First-principles data

We ran PET-MAD-S 1.6 (machine-learned potential) on palladium diselenide [No. 205] and found that its lowest zone-center optical phonon frequency (negative if imaginary) is 68.99 cm^-1.